1. aqueous half-reaction [Au(H2O)4]³⁺ + 2 e⁻ ⇌ [Au(H2O)2]⁺ + 2 H2O: PBE0-D3(BJ)/SMD//B3LYP-D4 with 12 explicit outer waters (remark: the method's mean absolute error on like measurements is 0.19 V) standard reduction potential on the SHE scale 1.47 V
2. cubic ZrN (space group #225), C interstitial, most stable site, C takes a site of N and pushes that atom out, C next to 1 N, host N displaced off the lattice sites, C taken from diamond: DFT (r2SCAN) (remark: not checked against measurements) E_sol (no ZPE) 3.99 eV
3. the aqueous cleavage of the Si-Si bond of SiHF-Si on an edge of a ten-atom cage cut from silicon and capped with H, as on a (100) face (a cluster model of silicon) by HF, 3 further explicit waters, etchant at 1 mol/L, an alternative to the lowest path found, associative path: PBE0-D3(BJ)/SMD//B3LYP-D4 (remark: this method missed its lab check) activation free energy at 25 °C (largest rise from the reactants or any earlier minimum) 88.7 kJ mol⁻¹
4. NMe3 adsorbed on TiN(111), with a full layer of NH in the places of the next N, coverage 1.08 per nm², intact: r²SCAN+rVV10 (remark: an idealized termination) surface deformation energy 0.01 eV, ΔE_def of the adsorbate 0.00 eV, adsorbate-surface interaction energy relative to the deformed fragments -0.45 eV, E_ads,nl (nonlocal dispersion part of the adsorption energy) -0.28 eV
5. surface reaction CNH(ads) → NH(ads) + C(ads) on Si-terminated C49-TiSi2(021) (indexed with a < c < b): rev-vdW-DF2 (remark: not checked against measurements) ΔE of reaction with adsorbates at infinite separation -1.28 eV
6. pair of neutral Sr and Tc atoms in vacuum, most stable electronic state found, E = 0 for the dissociated atoms: scalar-relativistic Hartree-Fock (remark: not checked against measurements) V(r = 0.3 Å) 9978.1 eV, V(r = 0.35 Å) 6717.2 eV, V(r = 0.4 Å) 4774.7 eV, V(r = 0.45 Å) 3391.1 eV, V(r = 0.5 Å) 2423.2 eV, V(r = 0.6 Å) 1344.1 eV
7. ceria (CeO2) (space group Fm-3m), C on Ce's site: DFT (r2SCAN) r_min(C–O), charge state q = +4 1.28 Å, off-centre displacement of the C atom at charge +4 1.34 Å, r_min(C–O), charge state q = 0 1.28 Å, off-centre displacement of the C atom at charge 0 1.36 Å
8. vacant Lu site on the Lu/Si-terminated (001) facet of LuSi (structure type CrB), ideal, unreconstructed surface: DFT (r2SCAN) (remark: not checked against measurements; this ideal face wouldn't be stable in equilibrium) 300 °C effective formation energy referred to the bulk crystal at stoichiometry 1.04 eV
9. gaseous WBr3, name: tungsten tribromide: B2GP-PLYP-D3(BJ)//ωB97X-D3(BJ) (remark: not checked against measurements; a ground state's spin is unsure) adiabatic ionization energy (AIE) 7.82 eV
10. elementary step cyclo[C(CHCH3)CCHCHCH]_ads → cyclo[C(CHCH3)CCCHCH]_ads + H_ads at the Si-terminated NiSi2(111) surface: rev-vdW-DF2 transition-state C–H bond length for the bond being broken 1.81 Å, TS imaginary mode frequency with a frozen slab (absolute value) 976 1/cm, total net Bader charge of the adsorbed species in the TS geometry -2.21 e, zero-point energy contribution to the forward activation barrier -0.20 eV
11. otherwise H-covered Si(110), reaction Si3H8(g) → SiH(SiH3)2* + H* (dissociative adsorption) at two bonded surface atoms (bare Si and bare Si), 1.25 nm² cell: HSE06-D3(BJ)//r²SCAN+rVV10 with a ωB97M-V cluster correction (remark: r2SCAN+rVV10 missed its lab check on barriers) activation energy from the adsorbed state 0.48 eV, ΔETS with reactants at infinite separation as reference -0.24 eV, reverse barrier 2.41 eV, overall barrier height, largest energy difference between any state and a later, higher one 0.48 eV
12. non-crystalline Ga-Zn oxide of metal composition Ga:Zn = 1:5, Zn atom (bonded to 4 O; 3.60 Å from the defect) at an O vacancy holding one H (charge -1; as H on metal; the missing O was bonded to 2 Ga and 1 Zn; nearest metals Ga at 1.7 Å, Zn at 1.8 Å, Ga at 2.5 Å, Zn at 3.1 Å and Zn at 3.3 Å): HSE06 on r²SCAN geometries (remark: such values missed their lab check; a learned potential made the glass; metals trap two of the electrons, and in HSE06 such forms are almost never as stable as charge +1) electric quadrupole interaction constant C_Q(⁶⁷Zn) -21.4 MHz
13. Rh thermal ALD on Rh(111) with RhCl3 as the precursor and HCHO as the co-reactant, doses: 10 Pa for 2 s then 100 Pa for 10 s, with 5 s purges: a mean-field microkinetic model on RPBE//rev-vdW-DF2 (worse than guessing on published processes) (remark: this model missed its lab check) ALD window start temperature (temperature scan 50 to 400 °C) 125 °C, T_max of the ALD window (temperature scan from 50 to 400 °C) 150 °C
14. amorphous InGaZnO_x (In/Ga/Zn molar ratio 5/1/6), O atom (bonded to 4 In; 3.94 Å from the defect) at interstitial H (charge +1; as a hydroxyl; nearest metals Zn at 2.2 Å, Zn at 2.3 Å, Zn at 2.4 Å, In at 2.8 Å and In at 2.9 Å): DFT (r2SCAN) (remark: not checked against measurements; a learned potential made the glass; without the cell's charged background, about 0.2 eV higher per unit of positive charge; with the core hole its sign may differ) O 1s binding energy shift without final-state effects, relative to the O average in the defect-free film -0.24 eV, O 1s binding energy shift in the initial-state approximation, relative to the same atom without the defect 0.23 eV
15. amorphous InGaZnO_x (In/Ga/Zn molar ratio 5/1/3), In atom (bonded to 6 O; 2.69 Å from the defect) (the lower in coupling of 2 such) at interstitial H (charge +1; as a hydroxyl; nearest metals Zn at 2.2 Å, Ga at 2.5 Å, In at 2.7 Å, In at 2.7 Å and In at 2.7 Å): LAK on r²SCAN geometries (remark: such values missed their lab check, which had only other elements; a learned potential made the glass; the structure isn't a minimum in HSE06; the sign means little, as η is near 1) nuclear quadrupole interaction constant C_Q(¹¹⁵In) 94 MHz
16. cubic RuAl (space group #221), Ga on the Al site: DFT (r2SCAN) Ω_rel (supercell size: 216 sites) 0.4 Å^3, distance from the point-defect atom to the closest ruthenium atom 2.58 Å, Bader charge of the Ga defect atom 0.45 e